HSE06 on r²SCAN geometries gives an O atom (bonded to 1 In and 2 Zn; 2.90 Å from the defect) at interstitial H (charge -1; as a hydroxyl; nearest metals In at 2.7 Å, Zn at 2.7 Å, Zn at 2.7 Å, Ga at 2.9 Å and Zn at 3.0 Å) in In-Ga-Zn oxide (amorphous, 2:1:2 metal atomic ratio) (remark: such values missed their lab check; a learned potential made the glass; metals trap two of the electrons, and in HSE06 such forms are almost never as stable as charge +1; includes a lasting rearrangement of the glass) a C_Q(¹⁷O) of 5.92 MHz. r2SCAN gives an isolated 1.84 nm thick (001) slab of palladium monosilicide in Pnma (24 atomic layers, both faces Si-terminated and cut 0.73 Å above the next Pd layer) (remark: not checked against measurements) a formation energy per atom relative to the parent bulk crystal at 0 K of 0.168 eV/atom and a (E − E_bulk)/A at 0 K (A the nominal surface area) of 1.67 J/m2. HSE06 predicts that the complex formed by beryllium at the gallium position and an arsenic-on-gallium antisite in zinc blende gallium arsenide (charge 0, spin 1/2, about Cs symmetry, nucleus: Ga with 4 As at 2.45 to 2.46 Å, 10.14 Å from the atom with the most spin) (remark: the isotropic part lacks core polarization) has an A_iso(⁶⁹Ga) of 60.8 MHz and an anisotropic part (A∥ − a_iso)/2 of the ⁶⁹Ga hyperfine interaction of 1.94 MHz. r²SCAN on r²SCAN+rVV10 geometries predicts that a Cl atom (in Cl3Nb; bonded to Nb, and to Si of the surface; Cl-Nb 2.91 Å, Cl-surface Si 2.13 Å) of reacted NbCl5 (split into Cl3Nb (on Ni and Si), Cl (on Si) and Cl (on Ni and Si)) on pristine NiSi(010) in the Pnma setting with b as the smallest lattice parameter (coverage 0.89 per nm²) (remark: the thin slab distorts; the surface is metastable, as it has a lower form; other products may be lower) has a Q_Bader of Cl (ground state) of -0.72 e, a Bader atomic charge q(Cl) in the core-hole final state, hole charge counted of -0.08 e and an adsorbate's uptake of Bader electrons in response to core ionisation (overstates the charge transfer) of 0.58. r²SCAN+rVV10 gives a single Ir adatom on 1.5%-biaxially-tensile-strained graphene (remark: this method missed its lab check on barriers) a minimum activation energy for surface diffusion by hopping of 0.072 eV. r²SCAN ΔSCF on r²SCAN+rVV10 geometries predicts that a surface Ti atom (bonded to 5 N, and to N of the adsorbate; 0.1 Å below the adsorbate-free surface's top heavy atom; one of 2 alike) beside the adsorbed product of the step SiH2(NEt2)2 → SiH2(NEt2)* + NEt2* on bare, unpassivated (100) TiN (coverage 0.86 per nm²) (remark: its lab check passed, but had no case like this; the program warned about the relaxation's electronic state; the product may have lower forms) has a Ti 2p3/2 core-level shift with respect to the substrate line of 0.05 eV, an initial-state Ti 2p3/2 chemical shift referenced to the substrate signal of 0.16 eV and a Ti 2p3/2 core-level shift from the substrate line (final-state part only) of -0.11 eV. r2SCAN predicts that a Zn atom (bonded to 4 O; 3.73 Å from the defect) (the higher in coupling of 2 such) at an O vacancy (charge 0; the missing O was bonded to 1 In, 1 Ga and 2 Zn; nearest metals Zn at 1.6 Å, Zn at 1.7 Å, In at 2.2 Å, Ga at 2.4 Å and Zn at 2.8 Å) in In-Ga-Zn oxide (amorphous, 1:3:6 metal atomic ratio) (remark: such values missed their lab check; a learned potential made the glass) has a zinc-67 quadrupolar coupling C_Q of 21.1 MHz and an electric-field-gradient (EFG) asymmetry η of 0.44. r²SCAN+rVV10 gives the reaction Sn-O + H2O → Sn-OH + H-O of one molecule with one Sn-O bond in amorphous SnO2 (at one 2.04 Å bond picked as typical, with the attacked Sn bonded to 7 O, and the leaving O to 3 Sn at angles of 109° and 133° to the bond, at the transition state) (remark: a learned potential made the glass) an atoms-in-molecules (AIM) charge on the Sn undergoing attack of 2.54 e, an AIM charge on the departing oxygen atom of -1.26 e, a net atomic charge of the molecule's O from Bader analysis of -1.30 e and a Bader charge of the transferred hydrogen of 0.59 e. PBEsol + harmonic transition-state theory on rescaled r²SCAN geometries and vibrations predicts that F migration by the interstitial mechanism in HfB2 in P6/mmm (in the fastest direction, within the (001) plane, under 1 bar each of HF and H2, as if the solution stayed dilute and no compound formed) (remark: not checked against measurements) has a log10 permeability in atoms/(m·s) at 100 °C of -82.7, a log10 permeability in atoms/(m·s) at 400 °C of -38.0 and a log10 permeability in atoms/(m·s) at 800 °C of -17.1. HSE06 predicts that the complex formed by calcium at the aluminum position and carbon at the oxygen position in sapphire (alumina) (charge 0, spin 1/2, about C1 symmetry, nucleus: O with 4 Al at 1.85 to 1.96 Å, 2.58 Å from the atom with the most spin) (remark: this charge is never the stable one) has a ¹⁷O HFC principal value Aii (lowest in magnitude) of -18.1 MHz, an intermediate-magnitude principal value of the ¹⁷O hyperfine tensor of -18.3 MHz, a largest-magnitude principal value of the ¹⁷O hyperfine tensor of -39.8 MHz and a core spin-polarisation contribution to A_iso(¹⁷O) of 5.44 MHz. HSE06 gives carbon at the lanthanum position in hexagonal lanthanum oxide in P-3m1 (net spin 3 μB at charge +4 and 2 μB at charge +3, in a metastable form at charge +3) (remark: it has rearranged away from the named sites; the same atoms are lower as another defect; the spin is unsure; from an extrapolated curve; such values missed their lab check) a Franck–Condon shift dFC in charge state +4, from the geometry of charge state +3 of 0.97 eV and a dimensionless Huang–Rhys coupling constant S for the defect relaxing in charge state +4 from its charge +3 geometry of 37. r²SCAN ΔSCF on r²SCAN+rVV10 geometries gives a surface Ta atom (bonded to 10 Ta, and to 2 F of the adsorbate; 0.1 Å above the adsorbate-free surface's top heavy atom) beside reacted XeF2 (split into Xe (with no bond to the surface) and 2 × F (on Ta)) on clean (110) surface of tantalum (coverage 0.81 per nm²) (remark: its lab check passed, but had no case like this; other products may be lower) a Ta 4f7/2 core-level binding energy relative to EF (calibrated against one experimental peak) of 22.43 eV, a Ta 4f7/2 core-level shift with respect to the substrate line of 0.87 eV, an initial-state Ta 4f7/2 chemical shift referenced to the substrate signal of 1.00 eV and a Ta 4f7/2 core-level shift from the substrate line (final-state part only) of -0.13 eV. HSE06 predicts that a Ge dangling bond (backed by three O) with added OH near the interface of GeO2 on Ge(001) (3.6 Å into the amorphous GeO2 from interface 2) (remark: one site in one model; shallow levels aren't counted; a lower structure may be missing) has a most stable charge state over the full Ge bandgap of 0.00 e. rev-vdW-DF2 predicts that a parallel bilayer of GaSe-type AlSe in AbbA AbbA stacking (sites lettered from the bottom, anions in capitals) (remark: not checked against measurements; sensitive to the choice of valence shells) has a stacking energy relative to AbbA BccB of 64.83 meV per unit cell and an interlayer distance between facing atomic planes of 3.865 angstrom. r²SCAN ΔSCF on r²SCAN+rVV10 geometries gives an O atom (bonded to C, and to Ir of the surface) of intact adsorbed Co(CO)3(NO) on Ir(111), with a quarter layer of O in fcc hollows (2×2) (coverage 0.98 per nm²) (remark: its lab check passed, but had no case like this; partly dissociated, with a bond stretched by over 18%; at best metastable, as a reacted form is lower) an O 1s core-level binding energy relative to EF (calibrated against one experimental peak) of 530.64 eV. rev-vdW-DF2//r²SCAN+rVV10 predicts that HBr adsorbate on Si(111) with a complete Si–F termination layer (coverage 0.87 per nm², intact) (remark: not checked against measurements; an idealized termination) has an energy of adsorption, negative when adsorption is favorable of -0.10 eV. binary-encounter-Bethe (BEB) theory on G0W0 levels//ωB97X-D3(BJ) predicts that gaseous ZrCl3(OSiH3) (name: trichloro(siloxo)zirconium) (remark: not checked against measurements) has a k_ion (Maxwellian electrons, kBT = 2 eV) of 3e-16 m³/s, a k_ion (Maxwellian electrons, kBT = 3 eV) of 3.2e-15 m³/s, a k_ion (Maxwellian electrons, kBT = 5 eV) of 2.4e-14 m³/s and a k_ion (Maxwellian electrons, kBT = 10 eV) of 1.4e-13 m³/s. r²SCAN+rVV10 predicts that perovskite BaTiO3:Sr,Hf (4 Sr_Ba + 4 Hf_Ti per 8 f.u.) (one quasi-random cell, stress-free, space group P1, pseudocubic axes a ≤ b ≤ c) (remark: this method missed its lab check; the cell is polar, so this may be a frozen ferroelectric's response) has a soft-mode wavenumber along a of 163 cm^-1, a soft-mode wavenumber along b of 73 cm^-1, a polar soft-mode frequency ωSM along c of 178 cm^-1, a ratio of the soft-mode dielectric strength to the ionic permittivity along a of 0.10, a b-axis soft-mode contribution normalized to the b-axis ionic dielectric constant of 0.16 and a relative contribution of the soft mode to the lattice dielectric constant along c of 0.10. HISS predicts that near-interface C dangling bond (C_3 back-bonds) at SiO2/diamond(111) (0.7 Å into the diamond from interface 1, total charge 0, reaction: C• + HF → C-F + H) (remark: one path at one site in one model; not checked against measurements) has an energy barrier from the initial state to the transition state of 3.43 eV, a reverse barrier of 1.28 eV and a reaction energy, ΔE of 2.14 eV. r²SCAN on r²SCAN+rVV10 geometries predicts that a surface Zr atom (bonded to 6 O, and to Cl of the adsorbate; 1.3 Å below the adsorbate-free surface's top heavy atom; one of 2 alike) beside reacted SiH3Cl (split into SiH3 (on O) and Cl (on Zr)) on bare monoclinic-phase ZrO2 (-111) substrate (coverage 0.75 per nm²) (remark: other products may be lower) has a Q_Bader of Zr (ground state) of 2.63 e, a Bader atomic charge q(Zr) in the core-hole final state, hole charge counted of 2.65 e and a spread of the Zr 3d5/2 initial-state shifts across like atoms (highest minus lowest) of 0.20 eV. LAK on r²SCAN geometries predicts that an O atom (bonded to 3 In; 3.59 Å from the defect) at an O vacancy holding one H (charge +1; as H on metal; the missing O was bonded to 4 In; nearest metals In at 2.2 Å, In at 2.3 Å, In at 2.3 Å, In at 2.6 Å and In at 3.9 Å) in amorphous In2O3 (remark: such values missed their lab check; a learned potential made the glass) has a C_Q(¹⁷O) of 3.55 MHz. HSE06-D3//r²SCAN+rVV10 gives Ta(NtBu)(NEt2)3 adsorbed on bare β-Si3N4(0001) (coverage 0.67 per nm², intact) (remark: not checked against measurements; the surface is metastable, as it has a lower form) an energy of adsorption, negative when adsorption is favorable of -4.65 eV. r2SCAN predicts that Si on C's site near the interface of nitrided SiO2 on the polar faces of 4H-SiC (3.1 Å into the 4H-SiC from interface 2, the C face, (000-1), of 4H-SiC against nitrided SiO2, at a site bonded to 4 Si) (remark: one site in one model; one charge is only metastable; not converged with the cell's size; a broken-symmetry spin state; the same calculation in HSE06 missed its lab check) has an ε(+2/+1) − E_VBM, 4H-SiC of -0.06 eV. PBEsol gives the band of the Sn-O stretch of OH bonded to Sn (the higher in wavenumber of 2 such; one mode per cell) at the reacting site before the step Sn-O-H* + HfCl4 → Sn-O-HfCl3* + HCl (earlier: SnCl4 binds at O-H and loses Cl as HCl, then H2O replaces the grafted group's Cl with OH, releasing HCl (three times)) on α-cristobalite SiO2(101) with 4.9 single silanols per nm² (1.6 nm² cell) (remark: not checked against measurements; rough, from few k-points) an infrared intensity per cell, sum of the two in-plane polarizations of 7.3 km/mol. r²SCAN+rVV10 predicts that the etch step F2(g) → F (on a further Ge) + F (on the site's neighbour Ge and the site's own Ge), with the surface's Ge-Ge (the named bond) parted (the first reaction of F2 near the Ge-Ge back bond of (*Ge)2GeF2; once the site has reacted with 1 HF) on Ge(111), with one H on each top Ge atom (1.25 nm² cell) (remark: its k-points omit Γ, so the gap may be too wide) has a highest occupied orbital energy of the initial slab on the absolute vacuum scale of -5.20 eV and a lowest unoccupied level of the slab relative to the vacuum level before reaction of -3.65 eV. HISS gives gold at the zinc position in B4 zinc oxide (net spin 0 μB at charge +1 and 1 μB at charge 0) (remark: a lower electronic state was found; one vibration describes it poorly; such barriers missed their lab check, and real ones can be far lower) a classical electron capture barrier at charge +1 from the configuration coordinate diagram of 0.00 eV, a Marcus barrier for electron capture in charge state +1 of 0.00 eV, a classical thermal barrier for hole capture from the 1D configuration-coordinate model, starting charge state 0 of 0.00 eV and a nonradiative hole capture barrier in the Marcus approximation, charge state 0 before capture of 0.01 eV. r²SCAN+rVV10//rev-vdW-DF2 gives the reaction H2* → 2 H* on Ni-terminated δ-Ni2Si(100) (axes b < a < c) precovered with 5.7 Cl per nm² (1.05 nm² cell) (remark: not checked against measurements) a reaction energy with each species adsorbed separately of -0.04 eV. r²SCAN+rVV10 predicts that WCl5 on β-Ga2O3(010) with a fluorinated surface of 2.9 terminal and 8.7 bridging F per nm² (coverage 0.73 per nm², intact) (remark: the surface is metastable, as it has a lower form; at best metastable, as a reacted form is lower in r2SCAN+rVV10; a bond of the surface opens) has an E_def(surface) of 5.20 eV, a distortion energy of the adsorbate, E_dist,ads of 2.32 eV, an interaction energy of adsorbate and substrate frozen in their adsorbed geometries of -9.82 eV, a nonlocal correlation contribution to the adsorption energy (dispersion) of -0.54 eV, a ΔE_ZPE on adsorption of 0.04 eV and a harmonic wavenumber of the highest-frequency adsorbate mode of 401 cm^-1. PBEsol + non-self-consistent spin-orbit coupling on rescaled r²SCAN geometries gives a suspended 1.14 nm diameter [110]-oriented nanowire of platinum dialuminide in Fm-3m (25 atoms per repeat, as Al16Pt9, 300 K, current along the wire) (remark: not checked against measurements) a ballistic conductance at E − EF = -0.2 eV of 7.43 G₀, a ballistic conductance at E − EF = -0.1 eV of 6.01 G₀, a ballistic conductance at E − EF = +0.1 eV of 5.86 G₀ and a ballistic conductance at E − EF = +0.2 eV of 7.04 G₀. r²SCAN+rVV10 gives a bilayer of GaSe-type In2SSe (S-In-In-Se from the bottom) in AbbA CbbC stacking (sites lettered from the bottom, anions in capitals) (remark: not checked against measurements) an energy relative to AbbA BaaB stacking of 2.44 meV per unit cell, a ΔV (top vacuum − bottom vacuum) of 322.8 mV and an areal density of electrons transferred from the bottom to the top layer of 0.71 ×10¹² cm⁻². r²SCAN+rVV10 gives the reaction O(surface) + F2(g) → 2 F(surface) + 1/2 O2(g) on initially bare anatase TiO2(001), after replacing 10.9 O per nm² by 2 F each (1.28 nm² cell) (remark: not checked against measurements; a rebuilt layer, which a real surface needn't reach; the starting surface has a lower form) an avg. reaction energy, zero to current coverage of -4.68 eV. ωB97M-V/SMD//B3LYP-D4 gives the aqueous cleavage of the Si-N bond of Si(OSi(OH)3)(OH)2-NHSiH3 (a cluster model of nitride with silica on it) by HF with HCl (3 further explicit waters, etchant at 1 mol/L, its parts already together, associative path) (remark: this method missed its lab check; ωB97M-V's Si-N barriers are far below those from measured etch rates) an electronic part (gas phase) of the Gibbs activation barrier at 25 °C of 30.9 kJ/mol, a continuum solvation contribution to ΔG‡ at 25 °C of -3.5 kJ/mol, a ΔZPVE term in ΔG‡ (25 °C) of -6.4 kJ/mol, a thermal correction to ΔH‡ at 25 °C (ZPE not included) of 0.2 kJ/mol and an entropic contribution (−TΔS‡) to the Gibbs free energy of activation at 25 °C of -0.2 kJ/mol.